1. orthorhombic VCrB₂ (Amm2, No. 38), Ti incorporated on the vanadium sublattice (Ti(V)), 1 out of 7: r2SCAN-L density of states within about 0.4 eV of the Fermi level 0.515 states/eV per atom
2. rhombohedral Ni (R3̄m, No. 166), (0001) slab, slab thickness = 12.0 Å: DFT-HSE06 density of states within about 0.2 eV of the Fermi level 0.344 states/eV per atom, spin polarisation near the Fermi level -32.27 %, largest spin moment on one atom 1.023 μB
3. hexagonal CrRu₃ (P6₃/mmc, No. 194): WC density of states within about 0.2 eV of the Fermi level 1.044 states/eV per atom
4. hexagonal AlB₂ (P6/mmm, No. 191), Zn incorporated on the Al sublattice (ZnAl), 1 out of 8: DFT-r2SCAN lattice constant a 3.005 Å, lattice constant c 3.258 Å, mean distance from the doped site to its 12 nearest neighbours 2.399 Å, change in volume per atom 0.669 %
5. Ti3Al2 (C2/m): DFT-PBEsol volume 16.1 Å³ per atom
6. LaPt3Al2 (Cmcm), (110) surface, 12.7 Å film: rev-vdW-DF2 density of states within about 0.2 eV of the Fermi level 0.513 states/eV per atom
7. hexagonal Ni₃In₂ (P6₃/mmc, No. 194): MACE-MPA-0 (machine-learned potential) lowest optical phonon at the zone centre (negative if imaginary) 45.59 cm⁻¹
8. tetragonal Nb₄Ru₅Zn (P4/mmm, No. 123): DFT-PBEsol energy of formation -0.23 eV per atom
9. CaLaN4 (C2), Cd substituting for Ca, 1 in 4: DFT-PBEsol density of states within about 0.4 eV of the Fermi level 0.478 states/eV per atom
10. antifluorite Mg₂C, (110) slab, slab thickness = 15.3 Å: DFT-r2SCAN mean distance to the nearest neighbour 2.302 Å, distance between the film's outermost nuclei 13.46 Å, shortest distance between two atoms 2.227 Å
11. Cs3MnI5 (I4/mcm), neutral I vacancy (next to 6 Cs), 36-atom cell, from the pure elements: DFT-r2SCAN defect formation energy 3.36 eV
12. Pt3Bi4Te2 (P31m), (10-10) surface, 12.2 Å film: DFT-r2SCAN mean distance to the nearest neighbour 2.683 Å, distance between the film's outermost nuclei 10.85 Å, shortest distance between two atoms 2.621 Å